{"compound": "Ag2SnTe3", "space_group": "Cmc21", "method": "r2SCAN+rVV10", "ρ [g/cm³]": 6.02, "decomposition energy ΔEd (compound minus competing phases) [meV per atom]": 48, "energy of cohesion [eV/atom]": 3.00}
{"compound": "(150)-oriented GaCd2SbS2 surface", "space_group": "Cmc2_1", "method": "r2SCAN+rVV10", "surface energy γ [J m⁻²]": 0.54}
{"compound": "Na2GeBrCl3", "space_group": "Cm", "method": "r2SCAN+rVV10", "ρ [g/cm³]": 2.82, "decomposition energy ΔEd (compound minus competing phases) [meV per atom]": 23, "energy of cohesion [eV/atom]": 3.21}
{"compound": "Zn2SiO4", "space_group": "I-42m", "method": "DFT-r2SCAN", "remark": "without LO-TO splitting", "highest optical phonon frequency at Γ [cm-1]": 911}
{"compound": "Sn4AsSe3", "space_group": "R-3m", "method": "DFT-PBEsol", "ρ [g/cm³]": 6.42, "decomposition energy ΔEd (compound minus competing phases) [meV per atom]": 26, "total density of states (TDOS) at EF [per eV per atom]": 0.41}
{"compound": "CaC6", "space_group": "P6_3/mmc", "method": "DFT-r2SCAN", "total magnetic moment per atom [Bohr magnetons per atom]": 0.00}
{"compound": "Zr2Ge", "space_group": "I4/mcm", "system": "spin-orbit: if heavy", "method": "DFT-r2SCAN", "minimum over directions of the phonon-limited resistivity ρ at room temperature (r2SCAN, with SOC correction if any) [micro-ohm cm]": 12.26, "r2SCAN electrical resistivity anisotropy ratio (max/min, including any SOC correction)": 2.77, "r2SCAN Ziman electron-phonon resistivity at 77 K, SOC-corrected where applicable [micro-ohm cm]": 2.89, "(1/ρ)(dρ/dT) of the phonon-limited resistivity at room temperature in r2SCAN with any SOC correction [% per K]": 0.368, "electron Drude lifetime τD at room temperature from r2SCAN, with spin–orbit correction if any [fs]": 16.5, "unscreened plasma frequency (r2SCAN, spin-orbit corrected where applicable) [eV]": 3.73}
{"compound": "FeMn4ZnN6", "space_group": "C2/m", "method": "DFT-r2SCAN", "max. atomic moment [μB]": 3.30, "saturation magnetization [T]": 0.00, "magnitude of the spin polarization at the Fermi level [%]": 0.00, "energy change from FM to the most stable non-FM ordering [meV per magnetic atom]": -60}
{"compound": "T′-lanthanum cuprate", "space_group": "I4/mmm", "method": "r2SCAN+U", "shear modulus of elasticity [GPa]": 65, "Young's modulus [GPa]": 169, "experiment": "La2CuO4 (Cmce): shear modulus 62.92 GPa (ceramic, corrected to zero porosity), Young's modulus 152 GPa (ceramic, corrected to zero porosity)"}
{"compound": "Ac4AsS3", "space_group": "C2/m", "method": "DFT-r2SCAN", "width of the transparency window above the lowest plasmon [eV]": 0.38, "width of the photon-energy range with indefinite permittivity [eV]": 0.00, "CIELAB chroma": 51, "CIE L*": 41, "CIE a*": 51, "CIELAB b*": 0.0}
{"compound": "tetragonal TlInSe2", "space_group": "I4/mcm", "system": "temperature: 300", "method": "self-consistent phonons (a learned potential corrected by r2SCAN+rVV10, on DFT's structure as the potential relaxed it when warm)", "lowest static phonon frequency in the supercell at room temperature (SCPH, r2SCAN-corrected potential) [cm-1]": 15, "static frequency of the softest cell-doubling mode at room temperature (SCPH, r2SCAN-corrected potential) [cm-1]": 16, "static frequency of the lowest-lying zone-centre optic mode at room temperature by SCPH with an interatomic potential corrected to the r2SCAN level [cm-1]": 23, "static ω of the lowest optical phonon at Γ (if polar, T = 300 K, SCPH, r²SCAN-corrected ML potential) [cm-1]": 23, "anharmonicity measure σ at room temperature from SCPH with an r2SCAN+rVV10-corrected potential": 0.25, "SCPH phonon free energy at room temperature using a machine-learned potential corrected to r2SCAN [meV per atom]": -69.2}
{"compound": "W4FeB4", "space_group": "Amm2", "method": "DFT-r2SCAN", "max. atomic moment [μB]": 1.56, "saturation magnetization [T]": 0.00, "magnitude of the spin polarization at the Fermi level [%]": 0.00, "energy change from FM to the most stable non-FM ordering [meV per magnetic atom]": -8}
{"compound": "CaGa4As4", "space_group": "P-3m1", "method": "DFT-r2SCAN", "total magnetic moment per atom [Bohr magnetons per atom]": 0.00}
{"compound": "MoGa2S2", "space_group": "P6_3/mmc", "method": "vdW-DF-cx", "ρ [g/cm³]": 5.44, "decomposition energy ΔEd (compound minus competing phases) [meV per atom]": 164, "total density of states (TDOS) at EF [per eV per atom]": 0.35}
{"compound": "NaSbTe2", "space_group": "Fd-3m", "system": "(110) surface", "method": "r2SCAN+rVV10", "surface energy γ [J m⁻²]": 0.41}
{"compound": "Rh2H", "space_group": "R-3m", "method": "DFT-r2SCAN", "ρ [g/cm³]": 11.41, "decomposition energy ΔEd (compound minus competing phases) [meV per atom]": 77, "energy of cohesion [eV/atom]": 4.33, "total density of states (TDOS) at EF [per eV per atom]": 1.05}
{"compound": "(110)-oriented Ga3N2O2F11 surface", "space_group": "C2/m", "method": "r2SCAN+rVV10", "surface energy γ [J m⁻²]": 0.35}
{"compound": "BaSe2", "space_group": "C2/c", "system": "temperature: 600, bands: hse06, doping: 19", "method": "Boltzmann transport at a constant relaxation time (r2SCAN's bands fitted to HSE06's, with spin-orbit coupling)", "S (p = 10¹⁹ cm⁻³, T = 600 K, constant τ) [μV/K]": 518, "conductivity effective mass m*c for 10¹⁹ cm⁻³ p-type doping at 600 K [m₀]": 1.94, "hole Fermi-surface complexity factor (carrier density 10¹⁹ cm⁻³, T = 600 K)": 1.7, "power factor S²σ at optimal hole doping at 600 K for a relaxation time of 10 fs [μW/(cm K²)]": 22.0, "peak thermoelectric power factor (PF) for holes along the most favourable axis at 600 K with a constant relaxation time of 10 fs [μW/(cm K²)]": 46.8, "p-type PF_best/PF_worst at 600 K and the optimal doping for the best axis": 15.7}
{"compound": "Cu3MnMg2Sb3", "space_group": "Imm2", "system": "double counting: fixed, bands: r2scan, kelvin: 600", "method": "r2SCAN+DMFT at 600 K with a fixed double counting, paramagnetic, with an assumed rate for phonons", "remark": "sensitive to the assumed scattering", "DMFT Seebeck coefficient at 600 K [μV/K]": 68}
{"compound": "orthorhombic strontium stannate", "space_group": "Pnma", "system": "gap: G0W0", "method": "r2SCAN with the gap of G₀W₀@r2SCAN, with independent particles", "max. principal optical refractive index extrapolated to zero photon energy": 1.89, "single-oscillator energy E0 [eV]": 10.4}
{"compound": "La2YWO3N3", "space_group": "P21", "method": "DFT-r2SCAN", "calculated smallest valence-to-conduction band separation at the same k-point [eV]": 2.73}
{"compound": "(11-26)-oriented MgGeTe2 surface", "space_group": "R-3m", "method": "r2SCAN+rVV10", "surface energy γ [J m⁻²]": 0.45}
{"compound": "Sr5Ge2N6", "space_group": "C2/c", "method": "r2SCAN with the gap of HSE06, with independent particles", "imaginary part of the film's refractive index at 193 nm": 1.16, "film n at 193 nm": 2.32}
{"compound": "Ti7Be4PbSr6BaO26", "space_group": "P1", "method": "DFT-HSE06", "calculated smallest valence-to-conduction band separation at the same k-point [eV]": 3.45, "calculated SOC-corrected band gap [eV]": 3.24}
{"compound": "beta-SeO2", "space_group": "Pmc21", "method": "DFT-HSE06", "calculated smallest valence-to-conduction band separation at the same k-point [eV]": 5.45, "calculated SOC-corrected band gap [eV]": 5.17}
{"compound": "Zn2BaN2", "space_group": "I4_1/amd", "method": "r2SCANh", "volume per atom [A^3/atom]": 18.3}
{"compound": "Mg3N2 (magnesium nitride)", "space_group": "P6_3/mmc", "system": "(10-10) facet", "method": "DFT-r2SCAN", "IP [eV]": 3.44}
{"compound": "LiSe", "space_group": "P6_3/mmc", "method": "r2SCAN+D4", "shear modulus of elasticity [GPa]": 17, "Young's modulus [GPa]": 44}
{"compound": "ordered Mg0.5Zn0.5Sc3Ti4N8", "space_group": "P222", "method": "DFT-r2SCAN", "lowest plasma energy Ep over electric-field directions [eV]": 4.01, "principal plasma energy ratio ħω_p,mid/ħω_p,max": 0.96, "solar absorptance of a flat surface [%]": 54, "visible light transmittance of a film 10 nm thick [%]": 63, "negative of the ratio of the real to the imaginary part of the permittivity at 633 nm": 0.00, "reflectance at 633 nm [%]": 13}
{"compound": "In3Mg7Si", "space_group": "P-6m2", "method": "DFT-r2SCAN", "calculated E_gap [eV]": 0.00}
{"compound": "(10-10)-oriented ordered Hf0.25Ti0.75 surface", "space_group": "P6_3/mmc", "method": "DFT-r2SCAN", "WF [eV]": 3.85}
{"compound": "NbBaO2N", "space_group": "Pmc2_1", "method": "DFT-HSE06", "calculated smallest valence-to-conduction band separation at the same k-point [eV]": 2.78}